Computed values

Compound & Symmetry & Case & Theory & Remark & Result \\
\hline
α-quartz silicon(IV) oxide & - & fluorine dopant on an oxygen site adjacent to a carbon dopant on a silicon site, charge -1, C1 symmetry, local vibrational mode: the 3rd highest of 3, in a phonon gap & DFT-r2SCAN & its lab check passed, but had no case like this & harmonic vibrational frequency shift on substituting ¹³C for the defect's ¹²C -17.5 cm^-1 \\
gaseous [ZnH2]2 & - & - & PBE0-D3(BJ) & - & shortest Zn-H bond in the coordination sphere of the central atom 1.520 Å; d_max(Zn-H), center to ligand 1.740 Å; partial charge on the central Zn from IAO population analysis 1.13 e; q_Bader(Zn), central atom 0.77 e; M···M distance (M = central atom) 2.429 Å \\
gaseous SnCl2(py) & - & name: dichloro(pyridine)tin & ωB97X-D3(BJ) & - & Hirshfeld charge of the tin atom 0.32 e; Hirshfeld (stockholder) charge of each Cl atom -0.30 e; Hirshfeld charge on the pyridine ligand 0.29 e \\
HF adsorbed on clean Si(100)-p(2×2) with tilted dimers, 5.1 molecules nm⁻² & - & 1.18 nm² cell & r2SCAN+rVV10 & a rebuilt layer, which a real surface needn't reach; from a provisional projection & ⟨ICOHP⟩ of intact Si–Si back bonds, before modification, surface Si sites taking up 1 added H -5.59 eV; back-bond strength as mean ICOHP after modification, intact Si–Si bonds of surface Si bonded to 1 added H -5.42 eV \\
β-Si3N4 & P63/m & O on N's site next to interstitial O, in its lowest form at each charge & DFT-HSE06 & not checked against measurements & formation enthalpy change ΔHf of the defect (q = -1, EF = E_VBM) at -1.5% hydrostatic volumetric strain 41 meV; formation enthalpy change ΔHf of the defect (q = -1, EF = E_VBM) at +1.5% hydrostatic volumetric strain -54 meV; formation energy at -2% (001) biaxial strain relative to the unstrained crystal, charge state -1, Fermi level at the valence band maximum 118 meV; formation energy at -1% strain under [100] uniaxial stress relative to the unstrained crystal, charge state -1, energetically most favourable orientation, Fermi level at the valence band maximum -64 meV; formation energy at +1% strain under [100] uniaxial stress relative to the unstrained crystal, charge state -1, energetically most favourable orientation, Fermi level at the valence band maximum -140 meV \\
gas-phase reaction GaCl2Br → GaClBr + Cl & - & - & PBE0-D3(BJ) & not checked against measurements & DH_298 (bond dissociation enthalpy) 391.0 kJ/mol; entropy of reaction at 298 K and 1 bar 140 J/(mol K) \\
clean Pt(111) & - & etch step CH3Cl(g) → CH3 (on 1 Pt) + Cl (on 3 Pt) (CH3Cl breaking its C-Cl bond), 1.07 nm² cell & r2SCAN+rVV10 & not checked against measurements; its electronic state is in doubt & Ea from the adsorbed state 1.27 eV; ETS − E_separated reactants 0.63 eV; reverse activation barrier, Ea,rev 2.19 eV; overall activation energy, taken as the largest climb from any state to a later one 1.27 eV \\
β-Ga2O3 & C2/m & Al on Ga's site, in its lowest form at each charge & DFT-HSE06 & not checked against measurements & formation energy relative to the unstrained crystal at -1.5% hydrostatic volume strain, defect charge 0 -60 meV; formation energy relative to the unstrained crystal at +1.5% hydrostatic volume strain, defect charge 0 58 meV; strain-induced shift in formation energy under -2% in-plane biaxial strain on (001), charge state q = 0 -119 meV; strain-induced shift in formation energy under +2% in-plane biaxial strain on (001), charge state q = 0 117 meV; change in defect formation energy at -1% strain under uniaxial stress along [100], charge state 0 -12 meV; change in defect formation energy at +1% strain under uniaxial stress along [100], charge state 0 12 meV \\
cubic gallium monophosphide & - & aluminum dopant on a gallium site, neutral, 1e20 defects/cm³ & r2SCAN + T-matrix and Boltzmann transport & this method missed its lab check & decrease in the lattice contribution to the thermal conductivity at 300 K 25 %; additional thermal resistivity at 300 K 3.3 m K/kW \\
a-Ta2O5 with a surface OH coverage of 4.7 per nm² & - & reaction [C5H7O2]* + Ru(tmm)(CO)3 → [C5H7O2]Ru(tmm)(CO)2* + CO (Ru(tmm)(CO)3 = tricarbonyl(trimethylenemethane)ruthenium) at a full inhibitor layer of acetylacetone (enol) (bound by Hacac + OH* → C5H7O2* + H2O; 3.1 per nm²), 1.27 nm² cell, gas at 10 Pa & transition-state theory on ωB97M-V//r2SCAN+rVV10 & not checked against measurements; an unconfirmed saddle; one patch of a glass that a learned potential made; the slab has a lower form; with estimated vibrations & lg(k/s⁻¹) for the reaction starting from the adsorbed state, 250 °C -8.1 \\
α-aluminum(III) oxide & - & antimony dopant on an aluminum site, charge -1, spin 1/2, about C3 symmetry, nucleus: O with 3 Al at 1.80 to 1.90 Å, 2.61 Å from the atom with the most spin, mean of 3 alike & DFT-HSE06 & - & Fermi contact hyperfine coupling a_iso of ¹⁷O -48.1 MHz; anisotropic part b of the ¹⁷O hyperfine interaction (A∥ = a_iso + 2b) -7.24 MHz; ¹⁷O quadrupolar coupling constant CQ 2.96 MHz; asymmetry of the EFG tensor 0.76; net unpaired spin inside the atomic Voronoi polyhedron 0.058 electrons; net s-electron spin within the atom's projector augmented-wave sphere 0.005 electrons \\
intralayer interstitial Co in free-standing monolayer SnS2 (1T phase) & - & - & r2SCAN+rVV10 + SOC & the same atoms are lower as another defect; such values missed their lab check & (0/−) charge transition level above the VBM 2.12 eV; (0/−) charge transition level below the CBM -0.16 eV; position of the 0/-1 defect transition level relative to E_vac -4.99 eV \\
the reaction Al(C2H5)3I* → Al(C2H5)3* + I* on Al-terminated θ-CuAl2(001) & - & - & harmonic transition-state theory on optB88-vdW//rev-vdW-DF2 & the same calculation in rev-vdW-DF2 missed its lab check on barriers; only an estimate, as no saddle converged & base-10 logarithm of the forward reaction rate constant in s⁻¹ at 200 °C 7.8; base-10 logarithm of the forward reaction rate constant in s⁻¹ at 300 °C 8.6; base-10 logarithm of the forward reaction rate constant in s⁻¹ at 400 °C 9.2; log10 kb (s⁻¹ per site, unit coverages) at 300 °C 8.3 \\
amorphous InGaZnO4 quenched at 270 K/ps & - & Ga atom (with a share of the trapped electrons; neighbours O at 1.92, 1.93, 1.93 and 1.98 Å; nearest metal Ga at 2.78 Å; 1.87 Å from the defect) at an O vacancy (charge 0; the missing O was bonded to 1 In, 1 Ga and 2 Zn; nearest metals Zn at 1.8 Å, Ga at 1.9 Å, In at 2.0 Å, Zn at 2.5 Å and Zn at 3.7 Å) & DFT-r2SCAN & such values missed their lab check; a learned potential made the glass; the sign means little, as η is near 1 & C_Q(⁷¹Ga) 14.3 MHz; asymmetry ηQ of the quadrupole coupling tensor 0.94 \\
the transition state of the gas-phase reaction HfCpCl3 + SiF(OH)(OSiH3)2 → Hf(OSiF(OSiH3)2)CpCl2 + HCl & - & singlet path; second reactant: a molecular model of a silanol beside a fluoride; surface modeled: silica & ωB97X-D3(BJ) & - & r_H–Cl (forming bond) 1.40 Å; H–Cl Mayer bond order (forming bond) 0.71 \\
[AuI3]²⁻ dianion in the aqueous phase & - & trigonal planar, singlet & B3LYP-D4/C-PCM with 12 explicit outer waters & a species often fell apart among outer waters & mean bond length ⟨Au–I⟩ 2.803 Å; number of hydrogen bonds donated to outer-sphere water molecules 0.00; number of hydrogen bonds donated to the solute by outer-shell water molecules 9 \\
am-In2O3 & - & In atom (bonded to 5 O; to 6 O without the defect; 3.22 Å from the defect) at interstitial H (charge -1; as H on metal; nearest metals In at 1.8 Å, In at 2.3 Å, In at 2.5 Å, In at 2.5 Å and In at 3.2 Å) & DFT-r2SCAN & not checked against measurements; a learned potential made the glass; usually not the lowest form at this charge; without the cell's charged background, about 0.2 eV higher per unit of positive charge; with the core hole its sign may differ & initial-state In 1s core-level binding energy shift relative to the In average in the defect-free film 0.41 eV; change in the atom's initial-state In 1s binding energy on introducing the defect 0.34 eV \\
HfF4 (100) with one HfF4 unit added & - & reaction Hf* + 4 F* + 2 CH4(g) → HfF2(CH3)2(g) + 2 HF(g) at the added Hf atom (originally bonded to 6 F), 1.52 nm² cell & HSE06-D3(BJ)//r2SCAN+rVV10 & r2SCAN+rVV10 missed its lab check on which materials etch & overall reaction energy per atom removed 6.14 eV \\
tungsten silicide & No. 139 & freestanding 0.68 nm thick membrane with (110) surface orientation, made, 3 atomic layers, with 5.6 F atoms/nm² adsorbed in an ordered layer on the top face, 300 K, current along [1-10] & PBEsol on rescaled r2SCAN geometries & not checked against measurements & width-normalised Sharvin conductance GSh/W 5.28 G₀/nm; area-normalized ballistic conductance 0.601 ×10¹⁵ S/m²; specific ballistic conductance (G/A) divided by its bulk value 4.37; conductivity relative to bulk at the same constant relaxation time 2.22; majority-spin fraction of the ballistic conductance 50 %; ballistic conductance normalized to the clean-film value in the same crystallographic direction 0.720 \\
wurtzite-type Ga0.75Sc0.25N with indium substituted on 8.33% of the cation sites & - & stress-free, one quasi-random Ga32Sc12In4N48 cell & r2SCAN+rVV10 & not checked against measurements & clamped static relative permittivity perpendicular to the c axis 10.57; ε33^S (static) 12.71 \\
amorphous InGaZnO_x (In/Ga/Zn molar ratio 3/1/1) & - & In atom (bonded to 5 O; 3.13 Å from the defect) at an O vacancy holding one H (charge -1; as H on metal; the missing O was bonded to 3 In and 1 Ga; nearest metals Ga at 1.7 Å, In at 2.4 Å, In at 2.6 Å, In at 2.9 Å and In at 3.4 Å) & DFT-r2SCAN & such values missed their lab check, which had only other elements; a learned potential made the glass; it may ionize in a larger cell; metals trap two of the electrons, and in HSE06 such forms are almost never as stable as charge +1; includes a lasting rearrangement of the glass & nuclear quadrupole interaction constant C_Q(¹¹⁵In) 180 MHz; asymmetry ηQ of the quadrupole coupling tensor 0.80 \\
monoclinic HfO2 & P21/c & N on O's site, on the 4e site with 3 Hf + 1 O neighbours at a mean 2.19 Å & DD-RSH-CAM & this method missed its lab check & (0/−) charge transition level above the VBM 2.96 eV; (0/−) charge transition level below the CBM 3.82 eV \\
an antiparallel bilayer of PtSe2 in AbC CbA stacking & - & under a vertical pressure of 2 GPa, sites lettered from the bottom, anions in capitals & HSE06-D3(BJ) on r2SCAN+rVV10 geometries & not checked against measurements; sensitive to the layer spacing, which this method didn't relax & total energy (enthalpy) minus that of the AbC AcB stacking 342.48 meV per unit cell \\
rupture of the silicon–oxygen bond of the low-k organosilicate model compound Si(CH3)3-OSiH3 by H3PO4 in an aqueous medium & - & 3 further explicit waters, etchant at 1 mol/L, direct path with no adduct & ωB97M-V/C-PCM//B3LYP-D4 & this method missed its lab check & G(reactant complex) − G(separated reactants) at 25 °C 29.3 kJ/mol; ΔG(separated reactants → TS, 25 °C) for concerted Si–O bond formation and cleavage with 3 H transfers 112.3 kJ/mol; G(product complex) − G(separated reactants) at 25 °C 13.9 kJ/mol \\